According to LAK on r2SCAN geometries, an In atom (bonded to 5 O at 2.05 to 2.30 Å) in reduced-density amorphous InGaZnO₄ (ρ = 5.24 g cm⁻³) (pristine, quenched model 2) (remark: such values missed their lab check, which had only other elements; a learned potential made the glass) has a ¹¹⁵In quadrupolar coupling constant C_Q of 252 MHz.